Calculated properties

Compound; Space group; System; Theory; Directional harmonic mean hole mass ⟨1/m_h*⟩⁻¹ [m_e]
TiBaO3; No. 38; uniaxial strain ε = +1.5% along [100]; LDA; 1.235